When MoOI/Mo(321) is calculated with rev-vdW-DF2, the shortest bond from adsorbate Mo to surface Mo is 2.45 Å, the minimum adsorbate–surface I–Mo distance is 2.93 Å, the minimum adsorbate–surface O–Mo distance is 2.03 Å, the internal Mo-I bond length of the adsorbate is 3.04 Å and the internal Mo-O bond length of the adsorbate is 2.06 Å.